Computed values

Q: What does r²SCAN give for KAgAlF₆ (C2, No. 5)?
A: The mean distance from the K site to its 6 nearest neighbours is 2.663 Å.

Task: estimate the r²SCAN result for Cs₂KInI₄ (P2/m, No. 10).
Answer: mean distance from the K site to its 6 nearest neighbours 3.578 Å